At the transition-state theory on optB88-vdW//r2SCAN+rVV10 (no better than guessing on published processes) level, the initial uptake of MoO2Cl2 after the inhibitor butanal (100 Pa; a layer with a one-molecule gap in each cell wherever it stays) on Mo(110) (bare) vs. AlN(0001) (top Al atoms: 75% NH2, 25% NH3) (precursor supplied at 10 Pa) (remark: r2SCAN+rVV10 missed its lab check on sticking probabilities; first steps on ideal surfaces, not a film's selectivity; the limits are for a further step that takes 1 s or no time; this approach missed its lab check on selectivity; uptake on AlN is rough; uptake on Mo(110) is rough) shows a lower bound on the base-10 logarithm of the uptake rate on Mo(110) relative to AlN at 250 °C of 3.0, a lower bound on the base-10 logarithm of the uptake rate on Mo(110) relative to AlN at 400 °C of 3.7, a lower bound on the base-10 logarithm of the uptake rate on Mo(110) relative to AlN at 550 °C of 3.6, an upper limit of the log10 uptake-rate ratio Mo(110)/AlN at 250 °C of 6.0, an upper limit of the log10 uptake-rate ratio Mo(110)/AlN at 400 °C of 5.9 and an upper limit of the log10 uptake-rate ratio Mo(110)/AlN at 550 °C of 5.4.